Ru2CoPdSi8 in R-3m; r²SCAN (remark: doubtful: it includes the strain energy of another functional's geometry); ΔHf -0.3 eV atom⁻¹
GdMn2AlAs in I4mm; GGA-PBEsol; ΔHf -0.5 eV atom⁻¹
HfTaTi2Si4 in Pmmm; GGA-PBE (remark: doubtful: it includes the strain energy of another functional's geometry); ΔHf -0.4 eV atom⁻¹
ScFe10Si2 in Immm; GGA-PBE; ΔHf -0.3 eV atom⁻¹
WVSeTe3 in P3m1; rev-vdW-DF2; ΔHf -0.3 eV atom⁻¹
Gd3Ni6Si4P2 in Immm; PBE+U; ΔHf -0.9 eV atom⁻¹
Cd2CrP2O9 in Cc; PBE+U; ΔHf -2.2 eV atom⁻¹
ordered Sn0.5Ge0.5 in F-43m; GGA-PBE; ΔHf 0.0 eV atom⁻¹
HfTiMo2Si4 in Pmm2; GGA-PBE; ΔHf -0.3 eV atom⁻¹
TaSbSe5 in I4mm; rSCAN (remark: doubtful: it includes the strain energy of another functional's geometry); ΔHf 0.0 eV atom⁻¹
Ti3NbCo8 in R3m; revPBE (remark: doubtful: it includes the strain energy of another functional's geometry); ΔHf -0.2 eV atom⁻¹
CuZnAlBi2 in Pmmm; r²SCAN; ΔHf 0.3 eV atom⁻¹